Simulation summary

formula & space group & case & functional & orientationally averaged κ$_{ph}$ at T = 300 K from the BTE with MLIP force constants [W m⁻¹ K⁻¹] & highest principal lattice thermal conductivity at 300 K from the Peierls–Boltzmann equation with a machine-learned force field [W m⁻¹ K⁻¹] & MLIP-BTE phonon thermal conductivity at 300 K, minimised over all directions [W m⁻¹ K⁻¹] & κ$_{L}$,max/κ$_{L}$,min at 300 K (MLIP, BTE) & isotopically pure mean κ$_{L}$ at 300 K (MLIP, BTE) [W m⁻¹ K⁻¹] & MLIP-predicted mean relative line width of the phonon modes at 300 K from the Peierls-Boltzmann equation [%] \\
\hline
FePSe & P2$_{1}$2$_{1}$2, No. 18 & temperature: 300 & Boltzmann equation in PET-MAD, on a structure that the potential relaxed and DFT didn't & 23.55 & 26.01 & 19.74 & 1.32 & 25.48 & 0.3 \\
K$_{2}$Cu$_{2}$TiTe$_{4}$ & C222, No. 21 & temperature: 300 & Boltzmann equation in PET-MAD, on a structure that the potential relaxed and DFT didn't & 1.00 & 1.23 & 0.57 & 2.14 & 1.01 & 2.6 \\
Bi2PtTeSe4 & P3m1 & temperature: 300 & Boltzmann equation in PET-MAD (on a structure that the potential relaxed and DFT didn't) & 5.00 & 7.20 & 0.50 & 14.26 & 5.10 & 2.2 \\
KSb & P2$_{1}$2$_{1}$2$_{1}$, No. 19 & temperature: 300 & Boltzmann equation in PET-MAD, on a structure that the potential relaxed and DFT didn't & 0.39 & 0.54 & 0.24 & 2.23 & 0.39 & 4.8 \\